When VGe3S8 (Immm, orthorhombic) is calculated with HSE06 (remark: not the ground state; doubtful: the cell and its end members may not have kept one structure), the excess enthalpy over a mechanical mixture of P42/mnm VS2 and P42/mnm GeS2 is 0.424 meV per atom.